Pt₄SSe₄Te₃ (P1), iron substitutional on platinum (next to 1 S, 1 Se and 4 Te), site fraction 1/8; rVV10; lattice constant a 3.888 Å; lattice constant b 6.688 Å; lattice constant c 11.38 Å; mean distance from the doped site to its 6 nearest neighbours 2.529 Å; change in volume per atom -1.525 %